First-principles data

crystal	space group	functional	absorption of a small sphere in water (400 to 700 nm) [μm²/μm³]	absorption of a small sphere in water (700 to 1350 nm) [μm²/μm³]
La8RhCu2	C2/m	r²SCAN	17	3.8